amorphous SiO$_{2}$ surface bearing 4.1 OH groups per nm², reaction Ru(tmm)(CO)3 → Ru(tmm)(CO)2* + CO (Ru(tmm)(CO)3 = tricarbonyl(trimethylenemethane)ruthenium) at a full inhibitor layer of methanesulfonic acid (bound by MeSO3H + OH* → CH3SO3* + H2O; 3.4 per nm²), 1.45 nm² periodic slab, gas held at 10 Pa / transition-state theory on ωB97M-V//r²SCAN+rVV10 (remark: not checked against measurements; from a constrained structure, not a true saddle; one patch of a glass that a learned potential made; the constraint may raise the top; the slab has a lower form; with estimated vibrations) / log10 of the net rate per site in s⁻¹, ignoring competing reactions (150 °C) -30.6 / log10 of the net rate per site in s⁻¹, ignoring competing reactions (250 °C) -25.1 / log10 of the net rate per site in s⁻¹, ignoring competing reactions (350 °C) -21.3
amorphous HfO2 with 6.7 OH per nm², reaction O-[C8H11O2Si]* + Hf(NMe2)4 → O-Hf(NMe2)3* + [C8H11O2Si]NMe2* (Hf(NMe2)4 = tetrakis(dimethylamido)hafnium) at a full inhibitor layer of trimethoxy(phenyl)silane (bound by SiPh(OMe)3 + H* → SiC8H11O2* + CH4O; 2.5 per nm²), less one molecule per cell,, 1.19 nm² cell, gas at 10 Pa / transition-state theory on optB88-vdW//r²SCAN+rVV10 (remark: not checked against measurements; an unconfirmed saddle; one patch of a glass that a learned potential made; the product can fall back, so it assumes a further step that takes 1 s; the reference layer relaxed to a lower form; with estimated vibrations) / log10 of the net rate per site in s⁻¹, ignoring competing reactions (150 °C) -22.2 / log10 of the net rate per site in s⁻¹, ignoring competing reactions (250 °C) -21.9 / log10 of the net rate per site in s⁻¹, ignoring competing reactions (350 °C) -21.7